Calculated properties

formula, symmetry, method, remark, total magnetic moment per atom [μ_B/atom]
La4V3SiO16, #5, r²SCAN+U, the magnetic order is undecided, 0.04
LiNb8O16, #2, r²SCANh, -, 0.03
GdBi17Te17Se18S, #1, r²SCAN+rVV10, the magnetic order is undecided, 0.13
Na23Sb7S32, #5, r²SCAN, -, 0.00
Na2Li6Ti12B32Cl, #166, r²SCAN, -, 0.00
Pb2PoO6, #162, r²SCAN, -, 0.00
Ir9Zn5GaSi3, #38, r²SCAN, -, 0.00
CeTi7O16, #8, r²SCAN, -, 0.00
KNa3GeNb2TeO12, #12, GGA-PBEsol, -, 0.00
titanium(IV) nitride (Ti3N4), #12, r²SCAN, -, 0.00
TiTaC2, #141, revTPSS, -, 0.00
Pd6SiAs, #26, MS2, -, 0.00
beryllium aluminate (BeAl2O4), #74, r²SCAN, -, 0.00
Cs2WO(O2)F4, #9, r²SCAN+rVV10, -, 0.00
Ti13P2S27, #146, HSE06+D3, -, 0.00
In2AlN3, #36, r²SCAN, -, 0.00
ordered Ba0.5Sr0.5V2N4, #162, r²SCAN, -, 0.00
K3Sr5Ge4Ta4O24, #187, r²SCAN, the magnetic order is undecided, 0.03
V2Mo3O12, #14, r²SCAN+rVV10, -, 0.00
Tl3PaF8, #221, PBE0, -, 0.00
Cu2ZnSnTe2Se2, #5, r²SCAN+rVV10, -, 0.00
W3Si8N14, #187, r²SCAN, -, 0.00
Ni5Pt3O12, #161, r²SCAN+U, -, 0.40
MgSnTe2, #166, r²SCAN+rVV10, -, 0.00
CoZn, #141, r²SCAN, the magnetic order is undecided, 0.78
Ni2In-type CaF2, P63/mmc, r²SCAN, -, 0.00
Na3Li4SrAg2Mg2Te8, #12, r²SCAN, -, 0.00
Hf2N2Po, #71, r²SCANh, -, 0.00
Nb2Mo2Co3NiSi4, P1, r²SCAN, -, 0.00
ordered Mg0.25Cd0.75O, #166, r²SCAN, -, 0.00
Nb4W4CuHg, #12, r²SCAN, -, 0.00
Ca3P2, R-3c, r²SCAN, -, 0.00